## F diffusing along the Ir(111)/TiN(111) CSL interface (Ti termination), 16:13 lattice match, 13.9° rotation, strains of 0.8% and 0.8% in TiN
DFT-r2SCAN results
remark: this method missed its lab check; an idealized interface; metastable, as the host can rebuild around the defect
solute segregation energy from the preferred site in bulk iridium (negative for binding): -3.01 eV

## gaseous CoCp(py), name: (cyclopentadienyl)(pyridine)cobalt
binary-encounter-Bethe (BEB) theory on Hartree-Fock orbitals with an ωB97M-V threshold results
remark: not checked against measurements
electron-impact total ionization cross section (TICS) at 8 eV: 0.567 Å²
electron-impact total ionization cross section (TICS) at 10 eV: 1.55 Å²
electron-impact total ionization cross section (TICS) at 12 eV: 2.67 Å²
electron-impact total ionization cross section (TICS) at 15 eV: 4.95 Å²
electron-impact total ionization cross section (TICS) at 20 eV: 9.60 Å²
electron-impact total ionization cross section (TICS) at 30 eV: 17.2 Å²

## near-interface V_Ga at Al₂SiO₅/GaN(0001), interface 1 between Ga-polar GaN (0001) and Al₂SiO₅, 3.5 Å into the GaN, site with 4 N bonds, ε_F at VBM of GaN, α-Ga reference
HISS results
remark: one site in one model; the defect moves or rebonds away from this site; includes a wider rearrangement of the stack; not converged with the cell's size; a hybrid's energy for a metal is a doubtful reference; not checked against measurements
formation energy (q = +3): 1.21 eV
formation energy (q = +2): 2.99 eV

## 3C-SiC [F-43m], Cu on Si's site, net spin 3 μB at charge 0 and 2 μB at charge -1
HISS results
remark: the spin is unsure; this method missed its lab check
acceptor level (0/-) above E_v: 1.64 eV
acceptor level (0/-) below E_c: 1.11 eV

## bixbyite indium oxide [Ia-3], ruthenium-on-indium substitution (Ru_In), In site of S₆ symmetry, q = +2, 3 unpaired e⁻, no free-carrier scattering, n_d = 1×10²⁰ cm⁻³
PBEsol (partly with r²SCAN force constants) + T-matrix and Boltzmann transport results
remark: the same calculation in r2SCAN missed its lab check on dopants that give free carriers; the defect's scattering is probably a little low; leaves out scattering by the defect's spin or reorientation; the change in the bonds probably reaches beyond the atoms calculated
mean phonon-defect scattering rate at 0.5 THz (force-constant perturbation only): 0.020 ns⁻¹
mean phonon-defect scattering rate at 1 THz (force-constant perturbation only): 0.30 ns⁻¹
mean phonon-defect scattering rate at 1.5 THz (force-constant perturbation only): 1.5 ns⁻¹
mean phonon-defect scattering rate at 2 THz (force-constant perturbation only): 6.4 ns⁻¹
mean phonon-defect scattering rate at 3 THz (force-constant perturbation only): 49 ns⁻¹
mean phonon-defect scattering rate at 4 THz (force-constant perturbation only): 64 ns⁻¹

## unpassivated Ti(0001) surface, reaction N2H4 → NHNH2* + H* (dissociative adsorption), cell cross-section 1.19 nm² parallel to the surface
r²SCAN+rVV10 results
remark: this method missed its lab check on barriers; r2SCAN+rVV10's magnetism here may be an artefact
apparent activation energy (TS relative to the separated reactants): -1.22 eV
ΔE‡_rev: 2.54 eV

## otherwise H-passivated Ge(001)-2×1 surface, reaction Si3H8(g) → Si3H7* + H* (dissociative adsorption) at the two atoms of one dimer (bare Ge and bare Ge), cell cross-section 2.56 nm² parallel to the surface
transition-state theory on RPBE//r²SCAN+rVV10 results
remark: r2SCAN+rVV10 missed its lab check on barriers
base-10 logarithm of the per-site rate (s⁻¹, per free site) of barrier crossing from the gas at 1 Torr and 300 °C: -7.5
base-10 logarithm of the per-site rate (s⁻¹, per free site) of barrier crossing from the gas at 1 Torr and 400 °C: -6.3
base-10 logarithm of the per-site rate (s⁻¹, per free site) of barrier crossing from the gas at 1 Torr and 500 °C: -5.5

## Mn diffusion along the Σ5 (001) twist GB in fcc Cu
RPBE results
remark: the same calculation in r2SCAN missed its lab check; may depend on the cell's width
solute segregation energy from the preferred site in bulk copper (negative for binding): -0.15 eV

## aqueous-phase reaction SiF₃-Si(GeH₃)₃ + H2O (Si–Si cleavage, SiGe cluster model), neat H₂O, associative path, 3 added explicit H₂O
LC-ωPBE-D3(BJ)/SMD//B3LYP-D4 results
remark: this method missed its lab check; in ωB97M-V/SMD it lies below a neighboring minimum, so is no barrier from that side
ΔG(separated reactants → TS3) at 25 °C with 2 H transfers in TS3: 78.7 kJ/mol

## molybdenum monocarbide (MoC) [P-6m2], manganese interstitial migration
DFT-r2SCAN results
Bader charge on Mn in the most stable configuration: 0.18 e
magnetic moment of the manganese atom in the minimum-energy configuration: 0 μB
ground-state relaxation volume: 14.9 Å^3
minimum Mn-C distance in the ground state: 1.73 Å

## lutetium-doped HfO₂ in the polar Pca2_1 phase, Lu on 6.25% of cation sites with compensating V_O on 1.56% of O sites, (001)-oriented film, ε = +2% (biaxial), one Hf₃₀Lu₂O₆₃ special quasirandom structure, monodomain, x1 along the long cell axis, x3 along P referenced to fluorite
DFT (LDA) results
remark: not checked against measurements
C11: 323 GPa
C22: 379 GPa
C33: 358 GPa
C23: 119 GPa
C13: 102 GPa
C12: 111 GPa

## atomic O coadsorbed with acetylacetonate on Mo(110) (acac preadsorbed at 2.3 per nm²), 1.75 nm² cell, acac: acetylacetonate
r²SCAN+rVV10//rev-vdW-DF2 results
remark: the same calculation in rev-vdW-DF2 missed its lab check on clean surfaces; the layer has a lower arrangement that the search missed
formation energy relative to H₂O(g) and H₂(g): -2.03 eV

## V_Ge near the interface of HfO₂-capped SiO₂ on Si₀.₇₅Ge₀.₂₅(001) strained to Si, 7.3 Å into the Si0.75Ge0.25 from interface 4, the lower (001) face of Si0.75Ge0.25 against SiO2, at a site bonded to 1 Ge + 3 Si, Fermi level at the VBM of Si0.75Ge0.25, against Ge
HISS results
remark: one site in one model; a nearby site is lower; a lower state of another sort isn't counted; not converged with the cell's size; not checked against measurements
formation energy (q = +1): 3.89 eV

## hydroxyl-terminated hexagonal La₂O₃(0001) with a surface OH density of 10.0 nm⁻², C atom (in C8H20N2OTa; bonded to 2 H, N and C; one of 2 alike) of the adsorbed product of the step O-Ta(NtBu)(NEt2)2* + H2O → O-Ta(NtBu)(NEt2)(OH)* + HNEt2 (earlier: Ta(NtBu)(NEt2)3 binds at O-H and loses NEt2 as HNEt2), adsorbed at a surface density of 0.83 × 10¹⁴ per cm²
r²SCAN on r²SCAN+rVV10 geometries results
remark: one of several forms of this termination; the surface is metastable, as it has a lower form; the product may have lower forms; a little less sure, as it converged slowly
final-state partial charge on C from Bader analysis, including the charge of the core hole: -0.72 e
change in adsorbate Bader electron population from the ground state to the core-hole state (overestimates electron transfer): 0.14

## zinc blende Al0.67Sc0.33N with Ca on 4.17% of the cation sites and Ti on 4.17% of the cation sites, stress-free, one quasi-random Al28Sc16Ti2Ca2N48 cell
DFT-PBEsol results
remark: not checked against measurements
unit-cell parameter a: 4.573 Å

## a-In-Ga-O (cation ratio In:Ga = 1:1), In atom (with a share of the trapped electrons; neighbours O at 2.13, 2.19 and 2.28 Å; nearest metal Ga at 3.42 Å; 2.4 Å from the defect) at interstitial H (charge -1; as a hydroxyl; nearest metals In at 2.4 Å, Ga at 2.4 Å, Ga at 2.5 Å, Ga at 2.8 Å and Ga at 3.1 Å)
DFT-r2SCAN results
remark: a learned potential made the glass; it may ionize in a larger cell; metals trap two of the electrons, and in HSE06 such forms are almost never as stable as charge +1
increase in s-electron count within the atomic sphere relative to the same atom without the defect: 0.29